First-principles data

compound	space group	system	theory	remark	surface energy [J/m2]
Au3Zn(11-20) surface	P-6m2	film 8.7 angstroms in thickness	DFT-PBEsol	-	1.06
V6Fe7	R-3m	(10-11) surface, 11.8 Å film	SOGGA	doubtful: it includes the strain energy of another functional's geometry	3.52